When In on Ta's site in Ta4N5 in I4/m is calculated with r²SCAN, the Bader charge on In is 1.77 e, the In magnetic moment is 0 Bohr magnetons, the Ω$_{rel}$ is 5.7 Å3 and the d$_{min}$(In-N) is 2.18 Å.
We ran r²SCAN on an indium–tantalum defect pair (In$_{\mathrm{Hf}}$–Ta$_{\mathrm{Hf}}$) in monoclinic hafnia (charge 0, atom: In with 7 O at 2.10 to 2.38 Å, part of the defect) and found that its QTAIM atomic charge of In in the ground state is 2.02 e.
We ran r2SCAN on r2SCAN+rVV10 geometries on an In atom (in C6H15InN; bonded to 2 C, and to 2 O of the surface) of the adsorbed product of the step O-H* + InMe2(dmp) → O-InMe(dmp)* + CH4 (dmp = 3-dimethylaminopropyl) on (0001)-oriented wurtzite-phase ZnO, surface-hydroxylated to 5.6 bridging OH groups/nm² (coverage 0.92 per nm²) (remark: the slab has an unscreened polarization field; the product may have lower forms) and found that its Q$_{Bader}$ of In (ground state) is 1.42 e, its QTAIM charge of In in the presence of the core hole, including the hole's charge is 1.80 e and its adsorbate's uptake of Bader electrons in response to core ionisation (overstates the charge transfer) is 0.25.
We ran r²SCAN on a nitrogen–hydrogen defect pair (N$_{\mathrm{P}}$–H$_{\mathrm{i}}$) in zinc-blende indium phosphide (charge +1) and found that its ⟨q$_{Bader}$⟩ over 3 In atoms at 2.4 Å from the defect centre is 0.97 e, its Q_In (Bader, single atom at r = 3.1 Å from the defect centre) is 0.75 e, its ⟨q$_{Bader}$⟩ over 4 P atoms at 4.1 Å from the defect centre is -0.83 e, its ⟨q$_{Bader}$⟩ over 3 P atoms at 4.2 Å from the defect centre is -0.81 e and its ⟨q$_{Bader}$⟩ over 3 P atoms at 4.3 Å from the defect centre is -0.83 e.
We ran r2SCAN on r2SCAN+rVV10 geometries on a surface In atom (bonded to 5 O, and to N of the adsorbate; 1.3 Å below the adsorbate-free surface's top heavy atom) beside the adsorbed product of the step O-H* + SiH2(NEt2)2 → O-SiH2(NEt2)* + HNEt2 on hydroxylated (111) surface of bixbyite-type In$_2$O$_3$ with a bridging OH coverage of 3.4 nm⁻² (coverage 0.56 per nm²) (remark: the product may have lower forms) and found that its Q$_{Bader}$ of In (ground state) is 1.90 e and its QTAIM charge of In in the presence of the core hole, including the hole's charge is 2.30 e.
When indium diffusion via vacancies in palladium silicide in P$\bar{6}$2m (on Pd's site, paired with a vacancy of Pd) is calculated with r²SCAN, the QTAIM charge of In in the ground-state configuration is 0.65 e, the In magnetic moment in the lowest-energy configuration is 0 Bohr magnetons, the defect-induced volume change upon relaxation, lowest-energy state is 8.2 Å3, the shortest In-Pd distance in the lowest-energy state is 2.66 Å and the shortest In-Si distance in the lowest-energy state is 2.80 Å.
We ran r²SCAN on In on Al's site in TiAlN2 in I41/amd (an ordered alloy) and found that its Bader charge on In is 1.72 e, its In magnetic moment is 0 Bohr magnetons, its Ω$_{rel}$ is 9.1 Å3 and its d$_{min}$(In-N) is 2.12 Å.
We ran r²SCAN on In migration by the vacancy mechanism in ZrC in Fm-3m (on Zr's site, paired with a vacancy of Zr) and found that its Bader charge on In at the saddle point is 0.48 e, its transition-state indium magnetic moment is 0 Bohr magnetons, its transition-state relaxation volume is 9.9 Å3 and its minimum In-C distance at the transition state is 2.34 Å.
We ran r²SCAN on cleavage fracture on a (100) plane decorated with In_Cu substitutional defects in copper in Fm$\bar{3}$m (3.92 In per nm² or 1 per 4 primitive cells of the plane, neutral cell, cut between atomic planes 1.79 Å apart, with In in the crystal before cleaving) and found that its Bader charge on In is 0.42 e, its d$_{min}$(In-Cu) is 2.527 Å and its out-of-plane expansion at the sheet is 0.33 Å.
We ran r²SCAN on In_i in amorphous Ti$_{35}$Al$_{15}$N$_{50}$ (relaxed from the largest voids, mean over sites) (remark: a learned potential made the glass) and found that its QTAIM charge of In at the saddle point of the hop with the smallest migration barrier is 0.62 e, its Bader volume of In at the saddle point of the lowest-barrier hop is 18.5 Å3, its magnetic moment of In at the easiest hop's saddle is 0 Bohr magnetons and its closest-atom distance from In at the transition state of the lowest-barrier diffusion hop is 2.17 Å.